Within r2SCAN+rVV10, rock salt strontium monosulfide is found to have an elongation of the equilibrium shape of 1, a flatness of the equilibrium shape of 1, a share of the equilibrium shape on its main form of face of 100 %, a mean surface energy of the equilibrium shape of 0.57 J/m², a formation energy of a 5 nm particle of -2.347 eV per atom and a sphericity of the equilibrium shape of 0.806.